Computed values

| Compound | Space group | System | Functional | Remark | Workfunction [eV] |
|---|---|---|---|---|---|
| AgBrCl | - | neutral V_Ag in a sheet, 36 atoms per supercell | r²SCAN+SOC | - | 6.79 |
| (111)-oriented Y6Al2O surface | #225 | 21.8 Å slab | PBEsol | - | 3.61 |
| (0001)-oriented Ni6Ga8Al surface | #148 | 9.7 Å slab | PBEsol | - | 4.39 |
| La2Ru2Ga2C | - | (100) film, about 13 Å thick (on the ordered crystal's own axes), with Al for the outermost Ga | HSE06 | - | 3.63 |
| Mg2Si | P-62m | (10-10) surface, 12.2 Å film | LDA | - | 3.83 |
| NiCu3 | Pmmn | (001) surface, 8.6 Å film | PBEsol | - | 4.98 |
| (11-20)-oriented Ti3MoC3N surface | #160 | 6.0 Å slab | PBEsol | - | 3.92 |
| (100)-oriented Hf2CoGe2 surface | #127 | 6.2 Å slab | PBEsol | - | 4.01 |
| Ni3AuSn6 | R-3m | (11-20) surface, 8.5 Å film | r²SCAN+rVV10 | - | 4.63 |
| (11-20)-oriented Sn2Si7C surface | #160 | 5.8 Å slab | SOGGA | - | 4.74 |
| (101)-oriented TaMoN surface | #129 | 11.4 Å slab | optB88-vdW | - | 4.40 |
| Ag8Ge | - | (100)-oriented film, roughly 9 Å in thickness, outermost Ag sites occupied by Zn | PBEsol | doubtful | 4.11 |
| Ge4C | - | (11-20) film, about 7 Å thick ({110} on the underlying cubic axes), with Si for the outermost Ge | PBEsol | - | 4.79 |
| (110)-oriented Co3Pt5 surface | #123 | 7.6 Å slab | r2SCAN | - | 5.20 |
| (100)-oriented IrGe surface | #62 | 5.6 Å slab | SOGGA | - | 4.95 |
| (110)-oriented TaCo surface | #63 | 4.2 Å slab | HSE06 | - | 4.04 |
| MgGa2 | I4/mmm | (110) surface, 4.3 Å film | r2SCAN | - | 4.14 |
| (110)-oriented NbIr4Al5 surface | #123 | 6.3 Å slab | HSE06 | - | 4.85 |
| PdNi | C2/m | (001) surface, 17.3 Å film | PBEsol | - | 5.00 |
| BaHfAu2Ga2 | P-6m2 | (11-20) surface, 4.4 Å film | WC | - | 3.25 |
| Pd2P | Cmc21 | (110) surface, 7.9 Å film | rev-vdW-DF2 | doubtful: the cells may differ in a second way, such as a distortion that only some of them made, so their differences needn't come from the stated change | 4.91 |
| (100)-oriented Pd7In surface | #139 | 3.9 Å slab | PBEsol | - | 5.11 |
| (010)-oriented Y3GaSi3 surface | #44 | 10.4 Å slab | r2SCAN | - | 3.86 |
| InSn3 | I4/mmm | (100) surface, 4.7 Å film | HISS | doubtful | 4.60 |
| CaAuGa | - | (100)-oriented film, thickness ≈ 8 Å, indices referred to the ordered cell, Ba substituted for the outermost Ca | r2SCAN | - | 2.06 |
| V4Mo | - | (0001)-oriented film, thickness ≈ 9 Å, indexed as {111} in the underlying cubic cell, Ti substituted for the outermost V | PBEsol | - | 3.12 |
| Ru2Co | P-3m1 | (0001) surface, 12.6 Å film | HISS | doubtful | 4.59 |
| VNiGa | I4mm | (110) surface, 15.1 Å film | r²SCAN+rVV10 | - | 4.56 |
| Fe7Ni2 | P-3m1 | (0001) surface, 7.3 Å film | r2SCAN | - | 3.59 |
| CaZnAsCl | - | Te_Cl in a sheet, 1 of 8 replaced | HSE06 | doubtful | 5.24 |
| Ti5NbIr6 | Immm | (001) surface, 12.2 Å film | HSE06 | - | 4.50 |
| (100)-oriented BaRuZnP surface | #129 | 4.0 Å slab | r2SCAN | - | 3.27 |